Calculated properties

According to PBEsol ΔSCF on r²SCAN+rVV10 geometries, a Mo atom (in C8H19MoN2S; bonded to 2 N and S, and to O of the surface) of the adsorbed product of the step O-Mo(NtBu)2(NMe2)* + H2S → O-Mo(NtBu)2(SH)* + HNMe2 (earlier: Mo(NtBu)2(NMe2)2 binds at O-H and loses NMe2 as HNMe2) on hydroxylated α-cristobalite SiO2(101) (single silanols, 4.9 OH/nm²) (adsorbed at an areal density of 0.61/nm²) (remark: not checked against measurements; the product may have lower forms; less sure for a transition metal in a compound) has a core-level Mo 3d5/2 binding-energy shift (relative to Mo bonded to 4 N in gaseous Mo(NtBu)2(NMe2)2) of 1.04 eV. At the r²SCAN ΔSCF on r²SCAN+rVV10 geometries level, a Mo atom (bonded to O and 4 Cl, and to Rh of the surface) of intact adsorbed MoOCl4 on clean Rh(111) surface (adsorbed at an areal density of 1.01/nm²) (remark: not checked against measurements; at best metastable, as a reacted form is lower; less sure for a transition metal in a compound) shows a work-function-corrected Mo 3d5/2 binding-energy shift (φ of the adsorbate-free surface added) relative to Mo coordinated by O and 4 Cl in the free MoOCl4 molecule of -5.82 eV, an initial-state part of the Mo 3d5/2 shift (relative to Mo bonded to O and 4 Cl in gaseous MoOCl4, after adding the adsorbate-free surface's work function) of -2.66 eV and a final-state (screening) part of the Mo 3d5/2 shift (relative to Mo bonded to O and 4 Cl in gaseous MoOCl4, after adding the adsorbate-free surface's work function) of -3.16 eV. According to RPBE ΔSCF on r²SCAN+rVV10 geometries, a Mo atom (in F4Mo; bonded to 4 F, and to Al of the surface) of reacted MoF6 (split into F4Mo (on Al) and 2 × F (on Al)) on bare Al(111) (coverage 0.91 per nm²) (remark: not checked against measurements; other products may be lower; less sure for a transition metal in a compound) has a Mo 3d5/2 BE shift from Mo with 6 bonded F neighbors in MoF6 vapor (WF of the adsorbate-free surface added) of -10.54 eV. At the PBEsol ΔSCF on r²SCAN+rVV10 geometries level, a Mo atom (bonded to 5 Cl, and to 2 Si and 2 Ti of the surface) of intact adsorbed MoCl5 on bare, unpassivated (001) surface of the C54 polymorph of TiSi2 (adsorbed at an areal density of 0.64/nm²) (remark: not checked against measurements; the thin slab distorts; the surface is metastable, as it has a lower form; at best metastable, as a reacted form is lower; about the mean of a spin-split line; less sure for a transition metal in a compound) shows a Mo 3d5/2 core-level shift vs. Mo bonded to 6 C in gaseous molybdenum hexacarbonyl (adsorbate-free surface work function added) of -2.87 eV. At the PBEsol ΔSCF on r²SCAN+rVV10 geometries level, a Mo atom (in ClMoO2; bonded to 2 O and Cl, and to O of the surface) of reacted MoO2Cl2 (split into ClMoO2 (on O and Y) and Cl (on Y)) on surface-fluorinated bixbyite Y2O3(111) (3.1 F_br/nm²) (adsorbed at an areal density of 0.52/nm²) (remark: not checked against measurements; other products may be lower; less sure, as electrons probably drifted into a level that the hole pulls down; less sure for a transition metal in a compound) shows a Mo 3d5/2 binding energy shift with respect to Mo bound to 2 O and 2 Cl atoms in gaseous MoO2Cl2 of -2.21 eV. According to r²SCAN ΔSCF on r²SCAN+rVV10 geometries, a Mo atom (in C5MoO5; bonded to 5 C, and to O of the surface) of reacted Mo(CO)6 (split into C5MoO5 (on O) and CO (on W)) on (110) surface of tungsten with a 2×1 superstructure of oxygen in threefold hollows at half-monolayer coverage (adsorbed at an areal density of 0.88/nm²) (remark: not checked against measurements; other products may be lower; less sure for a transition metal in a compound) has a Mo 3d5/2 core-level shift vs. Mo bonded to 6 C in gaseous molybdenum hexacarbonyl (adsorbate-free surface work function added) of -1.67 eV, an initial-state part of the Mo 3d5/2 shift (relative to Mo bonded to 6 C in gaseous hexacarbonylmolybdenum, after adding the adsorbate-free surface's work function) of 0.41 eV and a final-state (screening) part of the Mo 3d5/2 shift (relative to Mo bonded to 6 C in gaseous hexacarbonylmolybdenum, after adding the adsorbate-free surface's work function) of -2.08 eV. According to PBEsol ΔSCF on r²SCAN+rVV10 geometries, a surface Mo atom (bonded to 10 Mo, and to 2 C of the adsorbate; 0.2 Å above the adsorbate-free surface's top heavy atom; one of 2 alike) beside intact adsorbed MgCp2 on bare Mo(110) (coverage 0.89 per nm²) (remark: its lab check passed, but had no case like this; partly dissociated, with a bond stretched by over 18%) has a binding energy offset of the molybdenum 3d5/2 photoemission peak from the substrate's own peak of -0.02 eV.